DFT results

1. N-substituted InAs (F-43m, 3.12% N occupancy on the As site, 5.6×10²⁰ cm⁻³), regular array of uncharged dopant atoms, r2SCAN+rVV10-optimized cell of the undoped host, spin-orbit effects omitted: LAK on r2SCAN geometries (remark: not checked against measurements) shift on doping of the lowest level into which the conduction band edge splits -0.350 eV, spectral weight of the lowest level into which the conduction band edge splits 80 %, shift on doping of the second-lowest level into which the conduction band edge splits 0.765 eV, spectral weight of the second-lowest level into which the conduction band edge splits 14 %
2. zinc-blende SiC (3C, F-43m) with 6.25% V substitution on the Si sublattice (3.0×10²¹ dopants/cm³), neutral dopant in a -42m configuration, repeated periodically, cell clamped at the dopant-free r2SCAN lattice, SO coupling ignored: LAK on r2SCAN geometries (remark: not checked against measurements; another form is close in energy, and other methods may prefer it) shift on doping of the lowest level into which the conduction band edge splits (majority spin) -0.071 eV, spectral weight of the lowest level into which the conduction band edge splits (majority spin) 81 %, shift on doping of the second-lowest level into which the conduction band edge splits (majority spin) 1.839 eV, spectral weight of the second-lowest level into which the conduction band edge splits (majority spin) 8 %
3. γ-InSe (R3m) doped with Sn on 2% of the In sites (3.4×10²⁰ cm⁻³), bulk layered crystal, periodic array of neutral dopants, site beside 3 Se and 1 In (in its layer's upper half, along z), at the undoped r2SCAN+rVV10 lattice, site symmetry m, no spin-orbit coupling: LAK on r2SCAN+rVV10 geometries (remark: not checked against measurements; another form is close in energy, and other methods may prefer it; the conduction band edge is ill-defined) shift on doping of the lowest level into which the conduction band edge splits (majority spin) -0.494 eV, spectral weight of the lowest level into which the conduction band edge splits (majority spin) 24 %, shift on doping of the second-lowest level into which the conduction band edge splits (majority spin) 0.092 eV, spectral weight of the second-lowest level into which the conduction band edge splits (majority spin) 75 %
4. Zn2SnO4 (P4122) with Si on 12.5% of the Zn sites (3.1×10²¹ cm⁻³), periodic array of neutral dopants, site beside 4 O, at the undoped r2SCAN lattice, site symmetry 1, no spin-orbit coupling: HSE06 on r2SCAN geometries (remark: not checked against measurements; the host is distorted throughout the cell; the conduction band edge is ill-defined) shift on doping of the lowest level into which the conduction band edge splits -1.409 eV, spectral weight of the lowest level into which the conduction band edge splits 64 %, shift on doping of the second-lowest level into which the conduction band edge splits 1.051 eV, spectral weight of the second-lowest level into which the conduction band edge splits 23 %
5. P-4m2 phase of InAlP2 with silicon substituted for 3.12% of its indium atoms (3.4×10²⁰ dopants per cm³), neutral dopants arranged periodically in an ordered alloy, fixed undoped r2SCAN cell, without spin-orbit interaction: r2SCAN (remark: not checked against measurements) shift on doping of the lowest level into which the conduction band edge splits -0.068 eV, spectral weight of the lowest level into which the conduction band edge splits 91 %, shift on doping of the second-lowest level into which the conduction band edge splits 0.491 eV, spectral weight of the second-lowest level into which the conduction band edge splits 7 %
6. Ta-substituted 2H-MoTe2 (P63/mmc, 4.17% of Mo replaced, N_Ta = 5.4×10²⁰ cm⁻³), layered bulk, neutral dopants in a periodic supercell, undoped r2SCAN+rVV10 lattice parameters, without SOC: HSE06 on r2SCAN+rVV10 geometries (remark: not checked against measurements) shift on doping of the lowest level into which the conduction band edge splits 0.019 eV, spectral weight of the lowest level into which the conduction band edge splits 89 %, shift on doping of the second-lowest level into which the conduction band edge splits 0.095 eV, spectral weight of the second-lowest level into which the conduction band edge splits 8 %
7. Sb_Ti-doped cubic SrTiO3 (Pm-3m) at 12.5% Ti-site occupancy (2.1×10^21 cm^-3), neutral dopants in a periodic supercell, undoped r2SCAN lattice parameters, without SOC: LAK on r2SCAN geometries (remark: not checked against measurements; forms that distort the whole host were lower) shift on doping of the lowest level into which the conduction band edge splits 0.189 eV, spectral weight of the lowest level into which the conduction band edge splits 73 %, shift on doping of the second-lowest level into which the conduction band edge splits 0.522 eV, spectral weight of the second-lowest level into which the conduction band edge splits 19 %